[HSE06] InCu2Gd, (110)-oriented slab, about 9 Å thick: magnetization M = 1.87 Bohr magnetons per atom
[HSE06] ordered MnFe2Mg0.5Zn0.5N (space group I4/mmm, no. 139): magnetization M = 1.69 Bohr magnetons per atom
[HSE06] Ga2Pd3Mn (space group P4/mmm, no. 123): magnetization M = 0.78 Bohr magnetons per atom
[r2SCAN] (010) PdCrAs surface (space group Pnma, no. 62), 5.7 Å film: magnetization M = 1.17 Bohr magnetons per atom
[HSE06] Zn4Pd5Pt4, (110)-oriented slab, about 14 Å thick (on the ordered crystal's own axes), with Ni for the outermost Pt: magnetization M = 0.09 Bohr magnetons per atom
[HISS] (10-10) Co3Fe2Ge surface (space group P-3m1, no. 164), 13.8 Å film: magnetization M = 1.86 Bohr magnetons per atom
[HSE06] RuCoNi (space group C2/m), (100) surface, 15.7 Å film: magnetization M = 1.54 Bohr magnetons per atom
[N12] (001) Al2Fe8Si surface (space group C2/m, no. 12), 10.6 Å film: magnetization M = 1.30 Bohr magnetons per atom
[HSE06] RuCo2Ni3Al6 (space group P2/m), (100) surface, 6.0 Å film: magnetization M = 0.38 Bohr magnetons per atom
[HSE06] (110) AlCoMn2 surface (space group P4mm, no. 99), 6.0 Å film: magnetization M = 2.33 Bohr magnetons per atom
[LDA] CrPS4 (space group C2/m, no. 12): magnetization M = 0.50 Bohr magnetons per atom
[r2SCAN] Fe3PtNi3 (space group I4mm), (100) surface, 5.1 Å film (remark: doubtful: the cells may differ in a second way, such as a distortion that only some of them made, so their differences needn't come from the stated change): magnetization M = 1.70 Bohr magnetons per atom
[LDA] CoCr3, (001)-oriented slab, about 8 Å thick ({110} on the underlying cubic axes), with Cu for the outermost Co (remark: doubtful): magnetization M = 0.64 Bohr magnetons per atom
[HSE12] (10-10) MnK2GeF6 surface (space group R-3, no. 148), 3.5 Å film: magnetization M = 0.50 Bohr magnetons per atom
[HSE06] KGeVCl6 (space group P312), (11-20) surface, 9.8 Å film: magnetization M = 0.22 Bohr magnetons per atom
[r2SCAN] NiPt2Fe, (100)-oriented slab, about 9 Å thick: magnetization M = 1.23 Bohr magnetons per atom